Within HSE06@PBE, rock-salt SrO (at 4 GPa) is found to have a theoretical band gap of 5.0 eV. When SrO (Fm-3m) at ambient pressure is measured, the band gap is 5.7 eV.

Within DFT-r2SCAN, Pb2Si3C3Sn2 (space group P3m1) is found to have a theoretical band gap of 0.0 eV.

ordered AlP0.5Sb0.5 (space group #156) was studied in DFT-PBEsol, where its theoretical band gap equals 0.2 eV.

Within DFT-PBE, Ta2NbN3 (space group #44) (+2.4% biaxial strain in the (001) plane, other dimensions held) is found to have a theoretical band gap of 0.0 eV.

A two-dimensional crystal of ZrSnS2Se2 (+3% biaxial strain in its plane) was studied in DFT-PBE, where its theoretical band gap equals 0.3 eV.

Within DFT-PBE, K2PtSi2 (space group #164) (on the lattice of Rb2PtSi2) is found to have a theoretical band gap of 0.0 eV.

PbTe3S (space group #8) was studied in DFT-HSE06, where its theoretical band gap equals 0.0 eV.

ordered WS1.25Se0.75 (space group #8) (+0.5% uniaxial strain along [001]) was studied in GFN1-xTB (tight binding), where its theoretical band gap equals 1.5 eV.